First-principles data

r2SCAN run on Ca3Zn2Si4 in C2/m finished: theoretical Eg = 0.00 eV
r2SCAN run on orthorhombic NbCoB₂ in Pnma finished: mean local plus induced spin moment per Co atom = 1.17 μ_B
r2SCAN run on tetragonal Hf₂SiAs₃ in P4̄m2 finished: Bader partial charge averaged over Hf sites = 1.70 e, Bader partial charge averaged over Si sites = -0.25 e, Bader partial charge averaged over As sites = -1.05 e
r²SCAN+U run on monoclinic La₂NiRhO₆ in C2/m finished: ΔHf = -2.50 eV atom⁻¹
r²SCAN+rVV10 run on rhombohedral Rb₂ScInBr₆ in R3̄ finished: average electron effective mass = 2.00 m_0
r2SCAN run on tetragonal NiPdGe in P4/nmm (remark: metallic, and in good metals electrons carry most of the heat) finished: electronic thermal conductivity LσT at 300 K (Wiedemann–Franz) = 63 W/(m K), ratio of bulk to shear moduli (K/G) = 3.07, longitudinal speed of sound = 5.10 km s⁻¹, shear wave velocity = 2.43 km s⁻¹, average acoustic velocity = 2.73 km s⁻¹, TD = 342 K, κ_min = 0.98 W/(m K)
r²SCAN+rVV10 run on monoclinic Na₃YPa₂Se₆ in C2/m finished: nearest-neighbour Y–Se distance = 2.88 angstrom, nearest-neighbour Pa–Se distance = 2.91 angstrom, nearest-neighbour Na–Se distance = 2.97 angstrom
r²SCAN+U run on triclinic Bi₃V₁₆O₃₂ in P1 finished: C44 = 81.2 GPa, C55 = 78.6 GPa, C66 = 51.1 GPa, C14 = -9.4 GPa, C15 = 13.8 GPa, C16 = -23.3 GPa